Within ωB97X-D3(BJ), the product complex of the gas-phase ligand exchange Mo((CH3)3CN)2(N(CH3)2)2 + AlH3 → MoH((CH3)3CN)2(N(CH3)2) + AlH2(N(CH3)2) (singlet) is found to have an Al–N distance (bond formed in the reaction) of 1.92 Å and an aluminum-nitrogen bond order from Mayer analysis for the bond that the reaction forms of 0.67.